Simulation summary

compound	symmetry	system	method	result
Al3OF7	Cmcm	-	r2SCAN meta-GGA	volumetric mass density 3.50 g cm⁻³; energy relative to competing phases 103 meV atom⁻¹; cohesive energy 5.48 eV atom⁻¹
trigonal Na$_2$Bi$_3$Sc$_2$TiOs$_3$O$_{18}$	P3	-	HSE06 hybrid DFT	volumetric mass density 7.62 g cm⁻³
cubic Sc$_3$ZrGeAs$_3$	Pm-3m	-	r2SCAN meta-GGA	volumetric mass density 5.30 g cm⁻³; energy relative to competing phases 97 meV atom⁻¹; cohesive energy 5.10 eV atom⁻¹; Fermi-level density of states 0.26 per eV per atom
monoclinic ZnNi$_2$ZrO$_5$	C2	-	r2SCAN+U	volumetric mass density 5.95 g cm⁻³
orthorhombic Sc$_{21}$Ge$_{13}$Si	Cmme	spin-unpolarized	r2SCAN meta-GGA	volumetric mass density 4.55 g cm⁻³; cohesive energy 4.89 eV atom⁻¹; Fermi-level density of states 0.498 per eV per atom
pyrochlore La$_2$Mo$_2$O$_7$	-	-	r2SCAN meta-GGA	volumetric mass density 6.50 g cm⁻³; energy relative to competing phases 56 meV atom⁻¹; cohesive energy 6.41 eV atom⁻¹; Fermi-level density of states 0.23 per eV per atom
Gd2VO5	P21/c	-	r2SCAN+U	volumetric mass density 7.83 g cm⁻³; energy relative to competing phases 46 meV atom⁻¹
rhombohedral VPt$_2$Al$_3$	R-3m	-	r2SCAN meta-GGA	volumetric mass density 9.43 g cm⁻³; energy relative to competing phases 26 meV atom⁻¹; cohesive energy 5.37 eV atom⁻¹; Fermi-level density of states 0.31 per eV per atom
monoclinic MoRuAs$_2$	P2$_1$	-	r2SCAN+rVV10	volumetric mass density 9.29 g cm⁻³; energy relative to competing phases 160 meV atom⁻¹; cohesive energy 4.90 eV atom⁻¹; Fermi-level density of states 0.21 per eV per atom
triclinic Ti$_3$Nb$_2$Mn$_6$Zn	P-1	-	r2SCAN meta-GGA	volumetric mass density 6.61 g cm⁻³; cohesive energy 4.05 eV atom⁻¹; Fermi-level density of states 0.683 per eV per atom
Y2IrO5	C2/c	-	r2SCAN meta-GGA	volumetric mass density 7.87 g cm⁻³; energy relative to competing phases 79 meV atom⁻¹; cohesive energy 6.41 eV atom⁻¹
tetragonal TlAgS$_2$	I-4m2	-	r2SCAN meta-GGA	volumetric mass density 6.50 g cm⁻³; energy relative to competing phases 59 meV atom⁻¹; cohesive energy 2.89 eV atom⁻¹